First-principles data

[LAK on r2SCAN geometries] a-InGaZnO4 (low density, 4.75 g/cc), O atom (of a hydroxyl; neighbours Zn at 1.91 Å (which has 4 O), In at 2.26 Å (4 O); H at 0.977 Å; 0.98 Å from the defect) at interstitial H (charge -1; as a hydroxyl; nearest metals Zn at 2.3 Å, Ga at 2.3 Å, In at 2.6 Å, In at 2.8 Å and In at 2.8 Å) (remark: such values missed their lab check; a learned potential made the glass; it may ionize in a larger cell; metals trap two of the electrons, and in HSE06 such forms are almost never as stable as charge +1; includes a lasting rearrangement of the glass): quadrupole coupling C_Q of ¹⁷O = -5.63 MHz, field-gradient asymmetry η = 0.72